## CsTi2Cl9 [R3m, no. 160], non-spin-polarized
PBE results
volume per atom: 38.2 Å3/atom

## Ba2SeI2 [R-3m, no. 166]
r2SCAN results
volume per atom: 46.4 Å3/atom